When Ga5Al3P8 (R3m) is calculated with PET-OMAD-S (machine-learned potential), the single-crystal elastic constant C44 is 38.76 GPa, the Poisson's ratio (Voigt–Reuss–Hill average) is 0.267, the empirically estimated Vickers hardness is 6.652 GPa, the polycrystalline P-wave velocity is 6.320 km/s, the polycrystalline transverse sound velocity is 3.562 km/s and the θD^el is 432.8 K.